DFT results

Calculations on the band of the symmetric Al-C stretch of CH3 bonded to Al (one mode per cell) at the reacting site after the step O-SiMe3* + AlMe3 → O-AlMe2* + SiMe4 (earlier: SiMe3(NMe2) binds at O-H and loses NMe2 as HNMe2) on low-cristobalite SiO2(101) (single-silanol coverage: 4.9 nm⁻²) (slab model with a cell area of 1.6 nm²) with DFT-PBEsol (remark: not checked against measurements; the product may have lower forms; less sure, as it couples to atoms that were held; rough, from few k-points) yield an infrared intensity (per cell, summed over both in-plane directions) of 6.7 km/mol.

With DFT-PBEsol, we obtain for the band of the antisymmetric C-H stretch of CH3 bonded to N (mixed with the antisymmetric C-H stretch of CH3 bonded to C; the higher in wavenumber of 2 such; 2 modes per cell) at the reacting site after the step Si-H* + Mo(NtBu)2(NMe2)2 → Si-Mo(NtBu)2(NMe2)* + HNMe2 on (2×1)-reconstructed Si(100) surface with each dimer atom capped by a single H (slab model with a cell area of 1.2 nm²) (remark: not checked against measurements; the product may have lower forms; rough, from few k-points) an infrared intensity (per cell, summed over both in-plane directions) of 11 km/mol.

Calculations on the band of the umbrella of CH3 bonded to N (mixed with the antisymmetric deformation of CH3 bonded to N; one mode per cell) at the reacting site after the step SiMe3(NMe2) → SiMe3* + NMe2* on Ru(0001) + 1/4 ML O (hcp hollows, 2×2) (slab model with a cell area of 1.0 nm²) with DFT-PBEsol (remark: not checked against measurements; the product may have lower forms) yield an infrared intensity (per cell, field normal to the surface) of 0.2 km/mol.

Calculations on the band of the N-H stretch of hydrogen-bonded NH bonded to two Si (one mode per cell) at the reacting site before the step O-H* + Hf(NMe2)4 → O-Hf(NMe2)3* + HNMe2 on β-Si3N4(0001) with 6.0 OH and 6.0 NH per nm² (1.5 nm² cell) with r²SCAN+rVV10 (remark: not checked against measurements) yield an infrared intensity (per cell, field normal to the surface) of 9.9 km/mol.

Calculations on the band of the bend of OH bonded to two Hf (the lower in wavenumber of 2 such; one mode per cell) at the reacting site before the step O-H* + AlMe3 → O-AlMe2* + CH4 on OH-covered monoclinic HfO2(-111) (2.3 terminal OH nm⁻², 2.3 bridging OH nm⁻²) (slab model with a cell area of 1.3 nm²) with DFT-PBEsol (remark: not checked against measurements) yield an infrared intensity (per cell, field normal to the surface) of 25 km/mol.